a shorted capacitor of polar (Pca21) Hf0.5Zr0.5O2 (001) between Mo(110) electrodes, 8 cation planes thick, ordered alloy, bcc Mo strained to fit the film, abrupt single-domain model, polarization counted from cubic fluorite, polarized from bottom to top, with one added O atom between cation planes 1 and 2 from the bottom, one per 79 Å², neutral cell, planes counted from the interface that the polarization points away from
functional: r2SCAN+rVV10
remark: not checked against measurements; the defect may be spread over several sites
out-of-plane polar cation-anion offset in cation plane 2: 0.33 Å
out-of-plane polar cation-anion offset in cation plane 3: 0.24 Å
out-of-plane polar cation-anion offset in cation plane 4: 0.25 Å
out-of-plane polar cation-anion offset in cation plane 5: 0.26 Å
out-of-plane polar cation-anion offset in cation plane 6: 0.26 Å
out-of-plane polar cation-anion offset in cation plane 7: 0.25 Å

wurtzite AlN(0001) capacitor with shorted CoAl(110) electrodes, 8 cation planes thick, CsCl-type CoAl strained to fit the film, abrupt single-domain model, polarized from bottom to top, with one N vacancy in the outermost layer at the bottom interface, one per 42 Å², neutral cell, planes counted from the interface that the polarization points away from
functional: r2SCAN+rVV10
remark: not checked against measurements
out-of-plane polar cation-anion offset in cation plane 2: 0.59 Å
out-of-plane polar cation-anion offset in cation plane 3: 0.60 Å
out-of-plane polar cation-anion offset in cation plane 4: 0.60 Å
out-of-plane polar cation-anion offset in cation plane 5: 0.60 Å
out-of-plane polar cation-anion offset in cation plane 6: 0.60 Å
out-of-plane polar cation-anion offset in cation plane 7: 0.60 Å

wurtzite AlN(0001) capacitor with shorted NiAl(110) electrodes, 8 cation planes thick, CsCl-type NiAl strained to fit the film, abrupt single-domain model, polarized from bottom to top, with one N moved from the film's outermost layer into the electrode at the bottom interface, one per 42 Å², neutral cell, planes counted from the interface that the polarization points away from
functional: r2SCAN+rVV10
remark: not checked against measurements; the electrode is strained by up to 6.0%; an electrode reconstructed
out-of-plane polar cation-anion offset in cation plane 2: 0.58 Å
out-of-plane polar cation-anion offset in cation plane 3: 0.59 Å
out-of-plane polar cation-anion offset in cation plane 4: 0.59 Å
out-of-plane polar cation-anion offset in cation plane 5: 0.59 Å
out-of-plane polar cation-anion offset in cation plane 6: 0.59 Å
out-of-plane polar cation-anion offset in cation plane 7: 0.59 Å

a shorted capacitor of polar (Pca21) ZrO2 (001) between Ti-ended TiN(111) electrodes, 8 cation planes thick, rock-salt TiN strained to fit the film, abrupt single-domain model, polarization counted from cubic fluorite, with 1/2 O removed and 1/2 F added for each outermost cation at its top interface, polarized away from the top interface, planes counted from the interface that the polarization points away from
functional: r2SCAN+rVV10
remark: not checked against measurements
out-of-plane polar cation-anion offset in cation plane 2: 0.25 Å
out-of-plane polar cation-anion offset in cation plane 3: 0.26 Å
out-of-plane polar cation-anion offset in cation plane 4: 0.26 Å
out-of-plane polar cation-anion offset in cation plane 5: 0.26 Å
out-of-plane polar cation-anion offset in cation plane 6: 0.25 Å
out-of-plane polar cation-anion offset in cation plane 7: 0.23 Å